First-principles data

Q: What does derived from G0W0 with the Wannier-Mott model (from r2SCAN) give for Sr2H3Br [P-3m1, #164]?
A: The theoretical absolute offset of the optical energy gap from 4.4 eV is 0.52 eV.